Task: estimate the GGA-PBEsol result for the band of the Si-O stretch of OH bonded to Si (the lower in wavenumber of 2 such; one mode per cell) at the reacting site before the step O-H* + O-SiH3* → (O)2SiH2* + H2 (earlier: SiH3(NiPr2) binds at O-H and loses NiPr2 as HNiPr2) on a-SiO2 terminated by OH at an areal density of 4.1 nm⁻² (cell area 1.5 nm²) (remark: not checked against measurements; one small patch, and a learned potential made the glass; rough, from few k-points).
Answer: total in-plane IR intensity per cell (both components added) 600 km/mol

Q: What does r²SCAN give for an O atom (bonded to 2 In and 1 Zn; 3.28 Å from the defect) at an O vacancy with one H 2.1 Å away (charge -1; as H on metal; the missing O was bonded to 2 In and 2 Zn; the metals nearest to the vacant site are In at 1.4 Å, Zn at 2.2 Å, Zn at 2.6 Å, Zn at 2.7 Å and In at 2.7 Å) in non-crystalline In–Ga–Zn oxide with [In]:[Ga]:[Zn] = 5:1:6 (remark: such values missed their lab check; a learned potential made the glass; the structure isn't a minimum in HSE06; it may ionize in a larger cell; metals trap two of the electrons, and in HSE06 such forms are almost never as stable as charge +1)?
A: The nuclear quadrupole coupling constant C_Q of ¹⁷O is 5.43 MHz and the η (EFG) is 0.54.

Q: What does RPBE give for orthorhombic PtSi in Pnma, #62 (MnP prototype, b < a < c setting, [001] tensile loading, other stresses relaxed to zero) (remark: the same calculation in r2SCAN missed its lab check; in r2SCAN the structure is unstable, or nearly so, even before it's strained; earlier instabilities weren't tested)?
A: The ideal strength in tension (first peak of the true stress vs. strain curve) is 14.2 GPa.

Task: estimate the PBE0-D3(BJ)/SMD//B3LYP-D4 result for the aqueous cleavage of the Si-O bond of Si(OH)3-OSi(OH)3 (a cluster model of SiO2) by H3PO4 (3 further explicit waters, etchant at 1 mol/L, associative path) (remark: this method missed its lab check).
Answer: Gibbs free energy of the reactant complex relative to the separated reactants at 25 °C -7.2 kJ/mol

Q: What does HSE06 on r2SCAN geometries give for an O atom (bonded to 2 In and 2 Zn at 1.96 to 2.19 Å) in non-crystalline In–Ga–Zn oxide with [In]:[Ga]:[Zn] = 1:1:4 (sample 5, generated by quenching, no defect introduced) (remark: such values missed their lab check; a learned potential made the glass)?
A: The nuclear quadrupole coupling constant C_Q of ¹⁷O is -1.94 MHz.

Task: estimate the r²SCAN result for N substituting for Cu in an off-center position in trigonal Cu2Al3 in P-3m1, #164 (remark: not checked against measurements; a lower pair with a displaced host atom isn't counted).
Answer: formation energy relative to the most stable N site in the extreme Cu-rich limit, where a native defect has zero formation energy 0.08 eV

Task: estimate the LAK on r2SCAN geometries result for an O atom (bonded to 4 Ga; 3.48 Å from the defect) at interstitial H (charge +1; as a hydroxyl; nearest metals Ga at 2.5 Å, Ga at 2.5 Å, Ga at 2.8 Å, Ga at 2.8 Å and In at 3.0 Å) in non-crystalline In–Ga–Zn oxide with [In]:[Ga]:[Zn] = 1:4:1 (remark: such values missed their lab check; a learned potential made the glass; the sign means little, as η is near 1).
Answer: nuclear quadrupole coupling constant C_Q of ¹⁷O -3.18 MHz

Q: What does HISS + transition-state theory with a kT/h prefactor give for a regular Si-N bond near the interface of nitrided SiO2 on Si(001) (1.5 Å into the amorphous SiO2 from interface 1, total charge 0, reaction: Si-N + HCl → Si-Cl + H-N) (remark: one path at one site in one model; may include a change elsewhere in the stack; not checked against measurements)?
A: The log10 of the ZPE-corrected forward rate constant in s⁻¹ at 125 °C is -24.5, the log10 of the ZPE-corrected forward rate constant in s⁻¹ at 400 °C is -9.0, the log10 of the ZPE-corrected reverse rate constant in s⁻¹ at 125 °C is -18.3 and the log10 of the ZPE-corrected reverse rate constant in s⁻¹ at 400 °C is -5.3.

Task: estimate the RPBE//rev-vdW-DF2 result for C2H5-precovered Ir(111) (4.8 C2H5 per nm²) with adsorbed Zn(C2H5)2 (surface cell area 1.03 nm²) (remark: the same calculation in rev-vdW-DF2 missed its lab check on clean surfaces; it may split as it lands).
Answer: surface binding energy of the adsorbate, Eb (negative if bound) 1.25 eV

Q: What does DFT-LDA give for scandium and molybdenum co-doped tetragonal-phase ZrO2 (P42/nmc), at 12.5% and 6.25% of cation sites, respectively (zero external stress, random alloy modelled by one Zr26Sc4Mo2O64 SQS) (remark: not checked against measurements)?
A: The shortest edge length of the pseudo-cubic unit cell is 5.018 Å, the median of the three pseudocubic lattice parameters is 5.049 Å and the largest pseudocubic lattice parameter is 5.083 Å.

Q: What does transition-state theory on HSE06-D3(BJ)//r2SCAN+rVV10 give for the ligand transfer Cl* + Hacac → acac* + HCl, which hands acac to a top La atom (originally bonded to 8 Cl) on LaCl3(10-10) surface (1.96 nm² surface cell) (remark: r2SCAN+rVV10 missed its lab check on barriers; a lower path may exist; the products lie above the transition state)?
A: The log10 of the reaction rate per free site (s⁻¹) from the gas at 1 Torr and 350 °C is 4.3, the log10 of the kinetic constant in s⁻¹ for the adsorbed molecule passing over the barrier at 150 °C is 4.3, the log10 of the kinetic constant in s⁻¹ for the adsorbed molecule passing over the barrier at 250 °C is 6.1 and the log10 of the kinetic constant in s⁻¹ for the adsorbed molecule passing over the barrier at 350 °C is 7.2.

Task: estimate the harmonic transition-state theory on RPBE//rev-vdW-DF2 result for the surface reaction Si3H8* → SiH3SiH2SiH2* + H* on the (110) face of CsCl-type RuSi with mixed Ru–Si termination and 3.1 preadsorbed PF3 per nm² (surface cell area 0.97 nm²).
Answer: base-10 logarithm of the reaction probability per incident gas molecule at 300 °C, if not blocked by the layer -7.4

Task: estimate the HSE result for a vacancy of Zn in zinc-blende ZnSe in F-43m (net spin 0 μB at charge 0 and 1 μB at charge -1, in a metastable form at charge -1) (remark: one vibration describes it poorly; such values missed their lab check).
Answer: effective phonon energy at charge 0, 0/-1 configuration coordinate 24 meV, Huang–Rhys factor in charge state -1, starting from the geometry of charge state 0 94 and effective phonon energy at charge -1, 0/-1 configuration coordinate 20 meV

Task: estimate the spin-polarized r2SCAN+rVV10 on geometries relaxed without spin result for a shorted capacitor of polar (Pca21) Hf0.5Zr0.5O2 (001) on Ti-ended TiN(111) and under Pd(111) (8 cation planes thick, ordered alloy, rock-salt TiN and fcc Pd strained to fit the film, abrupt single-domain model, polarization counted from cubic fluorite) (remark: not checked against measurements; the top electrode is strained by up to 5.4%).
Answer: up-polarity energy with respect to down polarity -2.26 J/m2

Task: estimate the r2SCAN+rVV10 result for the etch step (*O)(*Si)(*SiF)SiF + F(g) → (*O)(*Si)SiF2 + *SiF• (F• breaking the Si-Si dimer bond; O inserted in one of its back bonds) on mono-F-terminated Si(100)-(2×1) (one F bonded to each dimer atom) (1.18 nm² surface cell).
Answer: length of the newly formed Si-F bond in the product 1.58 Å

Task: estimate the r2SCAN on r2SCAN+rVV10 geometries result for a C atom (bonded to 3 H and O; one of 4 alike) of intact adsorbed Zr(OMe)4 on hydroxylated α-Al2O3 (0001) facet with bridge-bonded OH at a surface concentration of 15.3/nm² (surface coverage 0.73 nm⁻²).
Answer: C Bader charge (ground state) 0.56 e, C Bader charge (core-hole state, incl. hole charge) -0.53 e, Bader electrons gained by the adsorbate upon core-hole creation (overestimates the charge transfer) 0.10 and initial-state C 1s CLS range over like atoms (max − min) 0.17 eV